Ca₂CdH₆ [Fm3̄m] by PET-OMAD-S (machine-learned potential) -> E_f -0.23 eV/atom
Ti7Cr [Cmmm] by MS1 -> E_f 0.06 eV/atom
Ti₂Co [I4/mmm] by HSE06 -> E_f -0.34 eV/atom
CuSi₂ [P4/mmm] by HSE06 -> E_f 0.31 eV/atom
Cd5SSe4 [I-4] by WC (remark: doubtful: it includes the strain energy of another functional's geometry) -> E_f -0.57 eV/atom
TiVAl₂ [I4/mmm] by PBEsol -> E_f -0.31 eV/atom
MgLaCuP₂ [P3m1] by LDA -> E_f -0.93 eV/atom
InSc₃Ag₂ [P4/mmm] by LDA -> E_f -0.43 eV/atom
SrAg₂PbCl₆ [R3̄] by PBEsol -> E_f -1.27 eV/atom
LaSi₂ [P6/mmm] by PET-OMat-S (machine-learned potential) -> E_f -0.65 eV/atom [experiment: LaSi2 (I41/amd): formation enthalpy -183 kJ/mol (298 K)]
MgZr₃N [Pm3̄m] by LDA -> E_f -0.90 eV/atom
LaNb₂Al₄ [I4/mmm] by MACE-MPA-0 (machine-learned potential) -> E_f -0.39 eV/atom
Ti₂Al₅Ag [Amm2] by HSE06 -> E_f -0.31 eV/atom
SrAg₂P₂ [I4/mmm] by SOGGA -> E_f -0.47 eV/atom
Cs₂PbBr₃I [I4mm] by PBEsol -> E_f -1.51 eV/atom
AuTlSe₂ [C2] by WC -> E_f -0.07 eV/atom
WRuNi₂ [P4/mmm] by HSE06 (remark: doubtful: it includes the strain energy of another functional's geometry) -> E_f 0.06 eV/atom
TaPtAl [F4̄3m] by LDA (remark: doubtful: it includes the strain energy of another functional's geometry) -> E_f -0.66 eV/atom
V-phase Sc₂AlSi₂ by r²SCAN+rVV10 -> E_f -0.76 eV/atom
Cu₂AgZn [P4/mmm] by PBEsol -> E_f 0.00 eV/atom
Cu2TlAlSe2S2 [P1] by HSE06 -> E_f -0.60 eV/atom
Ni₄BP [P4/mmm] by PBEsol -> E_f -0.41 eV/atom
BaRhIrSn2 [I-4m2] by r²SCAN -> E_f -0.57 eV/atom
Mg₃ZnSe₃Te [Cm] by HSE06 -> E_f -1.17 eV/atom